Simulation summary

Ta self-diffusion along the Σ7 (321)[-111] symmetric tilt grain boundary in bcc Ta; DFT (PBEsol) (remark: the same calculation in r2SCAN missed its lab check; metastable, as the host can rebuild around the defect; may depend on the cell's width); self-interstitial migration barrier along [1-45] (Ta): 1.90 eV